Formula & Space group & System & Method & Remark & Substitution energy E$_{sub}$ [eV] \\
\hline
Y2Pt & Pnma & Ag substituting for Pt, 1 in 8 & OFR2 & doubtful: it includes the strain energy of another functional's geometry & 2.28 \\
D019 SnTi$_{3}$ & No. 194 & Ni$_{Sn}$ center, substituted fraction x = 1/6 & HSE & - & 1.55 \\
InCuNi$_{4}$ & No. 216 & Zn$_{Ni}$ center, substituted fraction x = 1/16 & MACE-MPA-0 (machine-learned potential) & not the ground state & -0.31 \\
Ge$_{3}$AsP$_{2}$ & No. 12 & Sb$_{Ge}$ center (next to 1 Ge and 3 P), substituted fraction x = 1/18 & r2SCAN+D3(BJ) & doubtful & 1.42 \\